Simulation summary

reaction Al(CH3)2Cl* → Al(CH3)Cl* + CH3* on Al/Sc-terminated Al3Sc(111) precovered with 2.5 Me-amd per nm², 2.03 nm² cell, Me-amd: N,N'-dimethylacetamidinate by optB88-vdW//rev-vdW-DF2 (remark: the same calculation in rev-vdW-DF2 missed its lab check on clean surfaces' barriers; the layer rearranges into a higher form than its reference, and a lower one may exist; it binds differently on the clean surface; the clean surface's cell may differ in width) => ΔΔE_TS (covered − clean, each vs. gas phase) 0.39 eV
reaction cyclo[C(CC)CHCHCHCH]* → CHCHCHCHCCC* on Mo(110) precovered with 10.7 O per nm², lateral cell area: 1.12 nm² by optB88-vdW//rev-vdW-DF2 (remark: the same calculation in rev-vdW-DF2 missed its lab check on clean surfaces' barriers; the layer has a lower arrangement that the search missed; the barrier may be far too high, as the path may not begin at the reactant's lowest pose; the layer rearranges into a higher form than its reference, and a lower one may exist) => ΔΔE_TS (covered − clean, each vs. gas phase) 2.89 eV
reaction Ni(dmap)2* → Ni(CH3N(CH3)CH2C(CH3)O)(dmap)* + H* on Al/Ni-terminated NiAl(110) precovered with 1.8 dmap per nm², 1.64 nm² cell, dmap: 1-dimethylamino-2-propoxide by optB88-vdW//rev-vdW-DF2 (remark: the same calculation in rev-vdW-DF2 missed its lab check on clean surfaces' barriers; the barrier may be too high, as the path starts above the reactants' lowest state; the layer rearranges into a higher form than its reference, and a lower one may exist; the search may have missed a lower arrangement of the layer; it binds differently on the clean surface) => ΔΔE_TS (covered − clean, each vs. gas phase) 1.41 eV
reaction SiCl$_{4}$* → SiCl$_{3}$* + Cl* on Si-terminated Mo$_{3}$Si(110) precovered with 3.0 CO per nm², lateral cell area: 1.35 nm² by optB88-vdW//rev-vdW-DF2 (remark: the same calculation in rev-vdW-DF2 missed its lab check on clean surfaces' barriers; DFT didn't follow the whole path; the clean surface's value is doubtful) => ΔΔE_TS (covered − clean, each vs. gas phase) 0.02 eV
reaction Ti(N(CH3)2)2Cl2* → Ti(N(CH3)2)Cl2* + N(CH3)2* on Si-terminated C54-TiSi2(111) precovered with 3.7 N(CH3)2 per nm², lateral cell area: 1.36 nm² by rev-vdW-DF2 (remark: this method missed its lab check on clean surfaces' barriers; the barrier may be too high, as the path starts above the reactants' lowest state; the layer rearranges into a higher form than its reference, and a lower one may exist; it binds differently on the clean surface) => ΔΔE_TS (covered − clean, each vs. gas phase) 3.42 eV
reaction CH$_{3}$CH$_{2}$I* → CH$_{3}$CHI* + H* on Ir(111) precovered with 1.9 hfac per nm², 1.61 nm² cell, hfac: hexafluoroacetylacetonate by rev-vdW-DF2 (remark: this method missed its lab check on clean surfaces' barriers; the clean surface's cell may differ in width) => ΔΔE_TS (covered − clean, each vs. gas phase) -0.11 eV
reaction Ru(CH3)Cp(CO)2* → Ru(CH3)(CO)2* + (Cp)* on Ru(0001) precovered with 7.5 NH per nm², lateral cell area: 1.59 nm² by RPBE//rev-vdW-DF2 (remark: the layer has a lower arrangement that the search missed; DFT didn't follow the whole path; an earlier saddle may be higher; the clean surface's value is doubtful; it binds differently on the clean surface) => ΔΔE_TS (covered − clean, each vs. gas phase) 2.34 eV
the reaction SiCl4* → SiCl3* + Cl* on Si-terminated tetragonal WSi2(112) precovered with 4.8 CH3 per nm², 1.24 nm² cell by rev-vdW-DF2 (remark: this method missed its lab check on clean surfaces' barriers; only an estimate, as no saddle converged; the clean surface's value is doubtful; it binds differently on the clean surface) => ΔΔE_TS (covered − clean, each vs. gas phase) 1.39 eV
Si$_{2}$H$_{6}$* → SiH$_{3}$SiH$_{2}$* + H* on NiSi(111), Ni/Si termination, 1.9 OCH(CH3)CH2NMe2 per nm² precoverage, 1.54 nm² cell, dmap: 1-dimethylamino-2-propoxide by RPBE//rev-vdW-DF2 (remark: the layer has a lower arrangement that the search missed; the surface itself rearranges; the clean surface's cell may differ in width; the clean surface's value is doubtful) => ΔΔE_TS (covered − clean, each vs. gas phase) 0.23 eV
reaction Cu(P(CH3)3)(acac)* + H* → Cu(P(CH3)3)* + Hacac* on Al-terminated θ-CuAl2(001) precovered with 16.4 H per nm², 1.83 nm² cell, Hacac: acetylacetone (enol), acac: acetylacetonate by r2SCAN+rVV10//rev-vdW-DF2 (remark: the same calculation in rev-vdW-DF2 missed its lab check on clean surfaces' barriers; the barrier may be far too high, as the path may not begin at the reactant's lowest pose; the surface itself rearranges; the layer rearranges into a higher form than its reference, and a lower one may exist; may include a further rebuilding of the surface; the clean surface was searched harder than the layer; only an estimate, as no saddle converged; the clean surface's cell may differ in width; the clean surface's value is doubtful) => ΔΔE_TS (covered − clean, each vs. gas phase) 1.39 eV
the reaction Ru(acac)2(CO)2* → Ru(acac)2(CO)* + CO* on Al-terminated RuAl(100) precovered with 11.2 H per nm², 1.61 nm² cell, acac: acetylacetonate by r2SCAN+rVV10//rev-vdW-DF2 (remark: the same calculation in rev-vdW-DF2 missed its lab check on clean surfaces' barriers; it binds differently on the clean surface) => ΔΔE_TS (covered − clean, each vs. gas phase) -2.30 eV
the reaction SiH2I2* → SiHI2* + H* on Ru/Si-terminated CsCl-type RuSi(110) precovered with 6.2 CO per nm², 0.97 nm² cell by optB88-vdW//rev-vdW-DF2 (remark: the same calculation in rev-vdW-DF2 missed its lab check on clean surfaces' barriers; the clean surface's value is doubtful) => ΔΔE_TS (covered − clean, each vs. gas phase) 1.03 eV
reaction Co(acac)3* → Co(CH3C(O)CHC(CH2)O)(acac)2* + H* on Si-terminated CoSi2(111) precovered with 16.1 Si per nm², 1.49 nm² cell, acac: acetylacetonate by RPBE//rev-vdW-DF2 (remark: it binds differently on the clean surface) => ΔΔE_TS (covered − clean, each vs. gas phase) 0.87 eV
SiH$_{4}$* → SiH$_{3}$* + H* on Co/Si-terminated CoSi(100) with 0.6 iPr-dad per nm², 1.56 nm² cell, iPr-dad: 1,4-diisopropyl-1,4-diazabutadiene by RPBE//rev-vdW-DF2 (remark: the saddle has no imaginary mode on a rigid slab; the saddle is mainly another motion than the bond's breaking; the clean surface's value is doubtful; the clean surface's cell may differ in width) => ΔΔE_TS (covered − clean, each vs. gas phase) -0.01 eV
the reaction H2O2* → 2 OH* on Rh(111) precovered with 11.9 O per nm², 1.01 nm² cell by RPBE//rev-vdW-DF2 (remark: the clean surface's value is doubtful) => ΔΔE_TS (covered − clean, each vs. gas phase) 0.39 eV
Langmuir–Hinshelwood step MoBr$_{4}$* + Si* → MoBr$_{3}$* + SiBr* on Si-precovered (16.9 Si per nm²), Si-terminated tetragonal MoSi$_{2}$(112), lateral cell area: 1.24 nm² by r2SCAN+rVV10//rev-vdW-DF2 (remark: the same calculation in rev-vdW-DF2 missed its lab check on clean surfaces' barriers; the layer has a lower arrangement that the search missed; the surface itself rearranges; the layer rearranges into a lower form than its reference; the clean surface's value is doubtful) => ΔΔE_TS (covered − clean, each vs. gas phase) -1.05 eV